When MoRuNiAl [F4̄3m] is calculated with r2SCAN, the lowest ω_opt(Γ) (< 0 if imaginary) is 141.8 cm^-1.
When GaAlSb₂ [R3m] is calculated with r2SCAN, the lowest ω_opt(Γ) (< 0 if imaginary) is 46.68 cm^-1, the direction-averaged lattice contribution to the thermal conductivity at 300 K is 41.35 W/m·K, the in-plane (⊥ c) lattice thermal conductivity at 300 K is 41.49 W/m·K, the c-axis lattice thermal conductivity at 300 K is 41.08 W/m·K and the direction-averaged lattice contribution to the thermal conductivity at 300 K with every element isotopically pure is 42.28 W/m·K.
We ran MACE-MPA-0 (machine-learned potential) on Cs2KCuF6 [Fm-3m] and found that its lowest ω_opt(Γ) (< 0 if imaginary) is 56.34 cm^-1.
When Ni₂CuGa [P4/mmm] (on the lattice of Pt2CuGa) is calculated with PBEsol, the lowest ω_opt(Γ) (< 0 if imaginary) is 92.64 cm^-1.
When CaGa₂S₂Te₂ [C2] is calculated with HISS, the lowest ω_opt(Γ) (< 0 if imaginary) is 51.82 cm^-1.
When NbZrS₃Te [P3m1] is calculated with r2SCAN+D3(BJ), the lowest ω_opt(Γ) (< 0 if imaginary) is 28.86 cm^-1.
When Al₃Y [Pm3̄m] (on the lattice of Mg3Y) is calculated with r2SCAN, the lowest ω_opt(Γ) (< 0 if imaginary) is 45.00 cm^-1.
We ran PBEsol on CsKAs₂O₄ [C2] and found that its lowest ω_opt(Γ) (< 0 if imaginary) is 40.06 cm^-1, its mean electronic dielectric constant ε∞ is 3.348 and its long-wavelength refractive index n∞ averaged over polarisation directions is 1.830.
We ran HSE06 on In₂Ge₂S₇ [Fd3̄m] and found that its lowest ω_opt(Γ) (< 0 if imaginary) is -66.43 cm^-1.
When scheelite LaNbO₄ (+3% uniaxial strain along [001]) is calculated with r2SCAN, the lowest ω_opt(Γ) (< 0 if imaginary) is 81.82 cm^-1, the mean electronic dielectric constant ε∞ is 4.274, the long-wavelength refractive index n∞ averaged over polarisation directions is 2.067 and the linear birefringence (e-ray index minus o-ray index) is -0.046. When unstrained LaNbO4 (fergusonite, C2/c) is measured, the refractive index is 2.187 (single crystal, greatest principal value).
When Cu₂GaBTe₄ [I4̄] (-1% uniaxial strain along [100]) is calculated with PBEsol, the lowest ω_opt(Γ) (< 0 if imaginary) is 58.89 cm^-1.
When BaPdCuGa [R3m] (+3% biaxial strain in the (0001) plane) is calculated with r2SCAN, the lowest ω_opt(Γ) (< 0 if imaginary) is 43.04 cm^-1.